Within PBE+U, Na4AgCoO4 (space group Pmn21) is found to have a formation energy per atom of -1.34 eV atom⁻¹.

Ta₄C₃ (space group #160) was studied in PBE, where its formation energy per atom equals -0.61 eV atom⁻¹.

Within PBE, PtWS₄ (space group #10) (remark: doubtful: it includes the strain energy of another functional's geometry) is found to have a formation energy per atom of -0.29 eV atom⁻¹.

Within PBEsol, Sc₃AlN₄ (space group #12) is found to have a formation energy per atom of -1.84 eV atom⁻¹.

Within PBE, Pb₄SSeTe₂ (space group #12) is found to have a formation energy per atom of -0.47 eV atom⁻¹.

Within LDA, Ta₃W₂Pt₅ (space group #123) is found to have a formation energy per atom of -0.47 eV atom⁻¹.

Within MACE-MPA-0 (machine-learned potential), CoPt₂Ni (space group #47) is found to have a formation energy per atom of -0.10 eV atom⁻¹.

GeSiCSn (space group #25) was studied in PBE, where its formation energy per atom equals 0.50 eV atom⁻¹.

Within MACE-MPA-0 (machine-learned potential), RuNiAg₂ (space group #160) is found to have a formation energy per atom of 0.28 eV atom⁻¹.

Within PET-MAD-S 1.6 (machine-learned potential), Sc₂InGaN₄ (space group #10) is found to have a formation energy per atom of -1.11 eV atom⁻¹.

Within r²SCAN+rVV10, SiC (space group #44) (remark: doubtful: it includes the strain energy of another functional's geometry) is found to have a formation energy per atom of 0.47 eV atom⁻¹. Experiment gives SiC (phase not stated) a formation enthalpy of -65.3 kJ/mol (298 K).

InGa3AlP5 (space group R3m) was studied in LDA (remark: doubtful: it includes the strain energy of another functional's geometry), where its formation energy per atom equals -0.37 eV atom⁻¹.